DFT results

| compound | functional | remark | result |
|---|---|---|---|
| CaZrO3(010) grown on t-ZrO2(001) | r2SCAN+rVV10 | - | work of separation 1.79 J/m²; shortest distance across 2.05 Å; interface dipole -1.73 eV |
| TiH2(101) grown on AlN(11-20) | r2SCAN+rVV10 | this method failed a lab check: work of separation | work of separation 1.58 J/m² |